{"compound": "AgIn3As2Te2", "space_group": "P-4m2", "method": "PET-OMAD-S (machine-learned potential)", "polycrystalline shear modulus in the Voigt-Reuss-Hill approximation [GPa]": 18.36, "E_VRH [GPa]": 48.71, "elastic stiffness c11 [GPa]": 73.87, "elastic stiffness c12 [GPa]": 25.64, "elastic stiffness c13 [GPa]": 39.86, "elastic stiffness c33 [GPa]": 62.62}
{"compound": "TaW2Ru", "space_group": "Pm", "method": "PET-OMAD-S (machine-learned potential)", "polycrystalline shear modulus in the Voigt-Reuss-Hill approximation [GPa]": 100.4, "E_VRH [GPa]": 268.4, "Poisson's ratio ν_H in the Hill approximation": 0.337, "speed of sound (longitudinal, polycrystalline) [km/s]": 4.853, "transverse wave speed c_T in a polycrystalline solid [km/s]": 2.409, "θ_D^el [K]": 322.2}
{"compound": "Cs₂HgSiSe₄", "space_group": "I4̄, tetragonal", "method": "DFT-PBEsol", "polycrystalline shear modulus in the Voigt-Reuss-Hill approximation [GPa]": 7.81, "E_VRH [GPa]": 21.08, "elastic stiffness c11 [GPa]": 43.36, "elastic stiffness c12 [GPa]": 27.87, "elastic stiffness c13 [GPa]": 15.41}
{"compound": "Ag₂CdSiS₂Se₂", "space_group": "Fmm2, orthorhombic", "method": "PET-OMat-S (machine-learned potential)", "polycrystalline shear modulus in the Voigt-Reuss-Hill approximation [GPa]": 16.70, "E_VRH [GPa]": 45.17, "Poisson's ratio ν_H in the Hill approximation": 0.352, "speed of sound (longitudinal, polycrystalline) [km/s]": 3.875, "transverse wave speed c_T in a polycrystalline solid [km/s]": 1.849, "θ_D^el [K]": 213.0}
{"compound": "Cd3In3P3SeS2", "space_group": "Cm", "method": "MACE-MPA-0 (machine-learned potential)", "polycrystalline shear modulus in the Voigt-Reuss-Hill approximation [GPa]": 20.44, "E_VRH [GPa]": 54.68, "maximum zone-centre phonon frequency ω_max of the modelled cell [cm⁻¹]": 313.1, "enthalpy of mixing ΔH_mix from the R3m end members CdInPS and CdInPSe [meV/atom]": -1.777, "Poisson's ratio ν_H in the Hill approximation": 0.337, "speed of sound (longitudinal, polycrystalline) [km/s]": 4.195}
{"compound": "SrZn2F6", "space_group": "P-31m", "method": "PET-MAD-S 1.6 (machine-learned potential)", "polycrystalline shear modulus in the Voigt-Reuss-Hill approximation [GPa]": 26.93, "E_VRH [GPa]": 72.07, "elastic stiffness c11 [GPa]": 115.7, "elastic stiffness c12 [GPa]": 64.58, "elastic stiffness c13 [GPa]": 58.19, "elastic stiffness c33 [GPa]": 85.51}
{"compound": "KTlBr₂", "space_group": "P4/mmm, tetragonal", "method": "DFT-PBEsol", "polycrystalline shear modulus in the Voigt-Reuss-Hill approximation [GPa]": 7.72, "E_VRH [GPa]": 20.31, "maximum zone-centre phonon frequency ω_max of the modelled cell [cm⁻¹]": 118.8, "enthalpy of mixing ΔH_mix from the Fm3̄m end members KBr and TlBr [meV/atom]": -6.725, "Poisson's ratio ν_H in the Hill approximation": 0.316, "speed of sound (longitudinal, polycrystalline) [km/s]": 2.456}
{"compound": "TiMo₃Ga₂C₂", "space_group": "P3m1, trigonal", "method": "SevenNet-l3i5 (machine-learned potential)", "polycrystalline shear modulus in the Voigt-Reuss-Hill approximation [GPa]": 65.61, "E_VRH [GPa]": 175.8, "elastic stiffness c11 [GPa]": 257.3, "elastic stiffness c12 [GPa]": 127.3, "elastic stiffness c13 [GPa]": 150.5, "elastic stiffness c33 [GPa]": 286.1}
{"compound": "ordered LaAuZn₂In₀.₅Ga₀.₅", "space_group": "C222, orthorhombic", "method": "SevenNet-0 (machine-learned potential)", "polycrystalline shear modulus in the Voigt-Reuss-Hill approximation [GPa]": 14.18, "E_VRH [GPa]": 40.10, "maximum zone-centre phonon frequency ω_max of the modelled cell [cm⁻¹]": 197.6, "Poisson's ratio ν_H in the Hill approximation": 0.414, "speed of sound (longitudinal, polycrystalline) [km/s]": 3.305, "transverse wave speed c_T in a polycrystalline solid [km/s]": 1.267}
{"compound": "BaMgGe", "space_group": "Pnma", "method": "SevenNet-0 (machine-learned potential)", "polycrystalline shear modulus in the Voigt-Reuss-Hill approximation [GPa]": 10.01, "E_VRH [GPa]": 26.59, "Poisson's ratio ν_H in the Hill approximation": 0.328, "speed of sound (longitudinal, polycrystalline) [km/s]": 2.984, "transverse wave speed c_T in a polycrystalline solid [km/s]": 1.510, "θ_D^el [K]": 163.0}
{"compound": "ordered Cd₀.₆₂₅Mg₀.₃₇₅Se₀.₅Te₀.₅", "space_group": "R3m, rhombohedral", "method": "MACE-MPA-0 (machine-learned potential)", "polycrystalline shear modulus in the Voigt-Reuss-Hill approximation [GPa]": 13.35, "E_VRH [GPa]": 35.82, "elastic stiffness c11 [GPa]": 60.01, "elastic stiffness c12 [GPa]": 28.67, "elastic stiffness c13 [GPa]": 24.48, "elastic stiffness c33 [GPa]": 64.38}
{"compound": "PbFCl-type LaSeF", "space_group": "P4/nmm", "method": "PET-MAD-S 1.6 (machine-learned potential)", "polycrystalline shear modulus in the Voigt-Reuss-Hill approximation [GPa]": 33.77, "E_VRH [GPa]": 88.97, "elastic stiffness c11 [GPa]": 135.1, "elastic stiffness c12 [GPa]": 59.25, "elastic stiffness c13 [GPa]": 62.92, "elastic stiffness c33 [GPa]": 98.35}